First-principles data

cubic BN (F-43m), defect pair of B-site Be and a H interstitial defect, charge -1, spin 1/2, about C3v symmetry, nucleus: Be with 1 H at 1.49 Å and 4 N at 1.64 to 1.68 Å, part of the defect, 1.49 Å from the atom with the most spin | HSE06 (remark: this charge is never the stable one) | ⁹Be hyperfine tensor principal value of least absolute size: -0.40 MHz | intermediate-magnitude principal ⁹Be hyperfine value: 4.01 MHz | principal ⁹Be hyperfine coupling largest in magnitude: 4.01 MHz